Cd (111) in Fm-3m, No. 225, 12.6 Å thick film
functional: DFT (PBEsol)
WF: 4.16 eV
expt.: Cd (P63/mmc): work function 4 eV (photoelectric)

MoN in P63/mmc, (11-20) surface, 5.7 Å film
functional: vdW-DF-cx
WF: 4.06 eV
expt.: MoN (phase not stated): work function 5.33 eV (capacitor top electrode material)

Ni2Cu5 (100) in C2/m, No. 12, 4.1 Å thick film
functional: DFT (r2SCAN)
WF: 4.54 eV

CoNi2Al3 (100) in Cmmm, No. 65, 4.0 Å thick film
functional: DFT (PBEsol)
WF: 4.79 eV

Al4C2Si (11-20) in R-3m, No. 166, 8.9 Å thick film
functional: PBE+D4
WF: 4.06 eV

Mn3Pt (0001) in P63/mmc, No. 194, 4.0 Å thick film
functional: DFT-LDA
remark: doubtful
WF: 5.46 eV

L12 PdNi3 (111) in Pm-3m, No. 221, 4.2 Å thick film
functional: AM05
WF: 4.87 eV

ScInN2 (11-20) in R-3m, No. 166, 4.9 Å thick film
functional: DFT (PBE)
WF: 3.96 eV